PBEsol predicts that orthorhombic Pt2GeSi (Pmn21, no. 31) has an average volume per atom of 16 Å^3/atom. PBE gives germanium on a lattice site (Ge_Sb) in rhombohedral antimony (dopant: Ge, 6.25%) (remark: doubtful) a DOS within ~0.4 eV of E_F of 0.237 states/eV per atom. As measured, bulk Ga2O3 (α, corundum, R-3c) has a band gap of 5.1 eV. HSE06@PBE predicts that alpha-gallium(III) oxide (0001) (film thickness 4.5 Å) has a computed bandgap energy of 3.9 eV. LAK predicts that monoclinic NbTaTi2O8 (C2/m, no. 12) (remark: doubtful: it includes the strain energy of another functional's geometry) has an E_mix (ref. NbTi3O8 and NbTa3O8, both C2/m) of -36.18 meV atom⁻¹. PBE gives the (010) surface of RhCo2 (Immm) (7.2 Å film) an average nearest-neighbour interatomic distance of 2.479 Å, a film thickness (nucleus to nucleus) of 5.378 Å and a min. internuclear distance of 2.454 Å. LDA predicts that Ge substituting for Ga (site 1 of 3) in In2Ga3AlAs6 (Pm) (1 in 6) (remark: doubtful: it includes the strain energy of another functional's geometry) has a ΔE_sub of 1.1 eV. PBEsol gives cubic AlIn3Sb4 (P-43m, no. 215) (remark: doubtful: the gap is so narrow that the bands may be crossed or inverted) a computed bandgap energy of 0.1 eV. PBEsol predicts that cubic RuGe (110) (Pm-3m, no. 221) (film thickness 8.6 Å) (remark: doubtful: it includes the strain energy of another functional's geometry) has a surface energy γ of 1.6 J/m2. PBEsol gives neutral interstitial hafnium (Hf_i) in monoclinic Hf4ZrC5 (C2/m, no. 12) (30-site supercell, all Δμ = 0 relative to the elemental phases) a defect formation enthalpy ΔH_f of 10.5 eV. HSE06 predicts that tetragonal Al5P2As3 (100) (I-4m2, no. 119) (film thickness 5.9 Å) has a computed smallest direct gap of 1.157 eV. LDA gives neutral interstitial hydrogen (H_i) in thortveitite-type magnesium pyroarsenate (calculated in a cell of 33 atoms) a cell spin magnetic moment of 1 μB and a maximum spin magnetic moment on a single atom of 0.533 μB. r2SCAN predicts that monoclinic Co4PdPtNi8 (P2/m, no. 10) (remark: doubtful: it includes the strain energy of another functional's geometry) has an E_mix (ref. Co2PdNi4 and Co2PtNi4, both R-3m) of -1.780 meV atom⁻¹.